Simulation summary

Q: What does r²SCAN+rVV10 give for a single Ni adatom on bare TiC(100) (unreacted with the surface) (remark: this method missed its lab check)?
A: The binding energy against the free atom (positive if bound) is 3.26 eV.

Task: estimate the GGA-PBEsol result for a single Mg adatom on monolayer 1T-SnS2 (including any reaction with the surface) (remark: the same calculation in r2SCAN+rVV10 missed its lab check; it reacts with the surface, and a lower structure may well be missing).
Answer: binding energy against the free atom (positive if bound) 2.26 eV

Task: estimate the r²SCAN+rVV10 result for a single Re adatom on bare monoclinic HfO2(-111) (unreacted with the surface) (remark: this method missed its lab check; rests on an intact structure that is metastable against reacting with the surface).
Answer: binding energy against the free atom (positive if bound) 2.06 eV

Task: estimate the rev-vdW-DF2 result for an isolated Mg adatom on an α-Al₂O₃(0001) slab hydroxylated to 15.3 bridging OH per nm² (unreacted with the surface) (remark: the same calculation in r2SCAN+rVV10 missed its lab check).
Answer: binding energy against the free atom (positive if bound) 0.41 eV

Task: estimate the r²SCAN+rVV10 result for a single Mg adatom on monolayer MoTe2 (unreacted with the surface) (remark: this method missed its lab check).
Answer: binding energy against the free atom (positive if bound) 0.35 eV

Q: What does r²SCAN+rVV10 give for an isolated Pd adatom on clean β-Si₃N₄(0001) (unreacted with the surface) (remark: this method missed its lab check; the surface is metastable, as it has a lower form)?
A: The binding energy against the free atom (positive if bound) is 4.34 eV.

Q: What does RPBE give for an isolated Ti adatom on O-covered W(110) (0.5 ML O in threefold hollows, 2×1 structure) (including reactions with the surface) (remark: the same calculation in r2SCAN+rVV10 missed its lab check; it reacts with the surface, and a lower structure may well be missing)?
A: The binding energy against the free atom (positive if bound) is 5.03 eV.